DFT results

r2SCAN molecular dynamics gives one impact of a neutral 50 eV Ar atom on restructured bare β-Si3N4(0001) surface (incident along the normal, aimed at a point 0.1 Å from the middle of the widest gap between the top atoms, trajectory axis 0.24 Å from N sitting 1.7 Å below the top and 1.54 Å from Si sitting 1.9 Å below the top, slab temperature 0 K) (remark: one trajectory, not a mean) a closest approach of the projectile to any N atom of 1.45 Å, a closest approach of the projectile to any Si atom of 1.75 Å, a greatest recoil energy of any of the slab's Si atoms of 5.18 eV and a greatest recoil energy of any of the slab's N atoms of 15.02 eV.